RuRhPt2 (I-4m2) was studied in r2SCAN, where its ħω_p (intraband, unscreened) equals 6.90 eV, its minimum Drude plasma frequency over polarization directions equals 5.29 eV, its negative of the ratio of the real to the imaginary part of the permittivity at 633 nm equals 0.92, its α_s (opaque sample) equals 19 %, its luminous transmittance of a 10 nm thick film equals 10 % and its bandwidth of hyperbolic dispersion equals 0.00 eV.

Within r2SCAN, Zr3IrGa3 (Cmcm) is found to have a ratio of absorption cross-section to particle volume for a small sphere suspended in water at wavelengths of 400 to 700 nm of 17 μm²/μm³ and a ratio of absorption cross-section to particle volume for a small sphere suspended in water at wavelengths of 700 to 1350 nm of 5.6 μm²/μm³.

Within r²SCAN+rVV10 shifted to the HSE06 gap, CsSrIrCl6 (P312) is found to have a RI (long-wavelength limit) of 1.70, a high-frequency dielectric constant ε_∞ of 2.89, a refractive index at a wavelength of 589 nm of 1.73, a Δn(λ → ∞) of 0.001, a birefringence at 589 nm of 0.002 and a V_d of 33.

Within r2SCAN, BaCuZnAl (R3m) is found to have a formation energy per atom of -0.2 eV/atom.

Within r²SCAN+rVV10, C11H23Cl2NSi2Ti (P-1) is found to have a computed E_g^dir of 2.43 eV.

Ca3Pd7Si4 (C2/m) was studied in r2SCAN, where its N(E_F) equals 0.43 per eV per atom.

C20H16Cl2O4S2 (P-1) was studied in r²SCAN+rVV10, where its Cl quadrupolar coupling magnitude equals 68.8 MHz and its maximum chlorine nuclear quadrupole resonance (NQR) frequency equals 34.5 MHz.

LaAlSn2 (P4/mmm) was studied in r2SCAN, where its mean Bader atomic volume of lanthanum equals 22.7 Å³, its mean Bader atomic volume of aluminum equals 22.3 Å³ and its mean Bader atomic volume of tin equals 29.1 Å³.

Cs3SmF6 (C2/m) was studied in r2SCAN, where its effective electron mass at 5° to the a* axis equals 0.46 m_0, its effective electron mass in the b direction equals 0.50 m_0 and its electron mass 5° off the c-axis equals 0.58 m_0.

Within r2SCAN, LaRuAl4 (Pmma) is found to have a V_zz(La) of 7.35 ×10²¹ V/m², a η of the EFG at La of 0.56, a La quadrupolar coupling magnitude of 36.6 MHz, a maximum lanthanum nuclear quadrupole resonance (NQR) frequency of 7.58 MHz, a V_zz(Ru) of -2.90 ×10²¹ V/m² and a η of the EFG at Ru of 0.55.

Within r2SCAN, Ca2Pt2AlSn3 (Cm) is found to have a plasma frequency ω_p of 3.85 eV, a √⟨v_F²⟩ of 6.75 ×10⁵ m/s, a product of resistivity and mean free path of 24.4 ×10⁻¹⁶ Ω m², a lowest plasma frequency ω_p of 3.50 eV, an ω_p,max of 4.19 eV and a ρ_0λ along the best axis of 21.4 ×10⁻¹⁶ Ω m².

Within r²SCAN+rVV10, Rb3Ca2Br2Cl5 (I4/mmm) is found to have a formation energy per atom of -2.5 eV/atom.